Simulation summary

Compound & System & Functional & Remark & Energy of the oxygen vacancy filling reaction with half a molecule of F2 (defect charge 0 unfilled and +1 filled, Fermi level at the conduction band minimum, negative if favoured) [eV] & Energy of the oxygen vacancy filling reaction with half a molecule of F2 (defect charge +2 unfilled and +1 filled, Fermi level at the conduction band minimum, negative if favoured) [eV] \\
\hline
low-density amorphous InGaZnO4 (5.24 g/cm³) with one O atom replaced by F & 3-fold O site, pre-defect distances 1.82/1.89 Å to Ga and 2.03 Å to Zn & DFT (r2SCAN) & a learned potential made the glass; not checked against measurements; one site in one model & -4.75 & -4.16 \\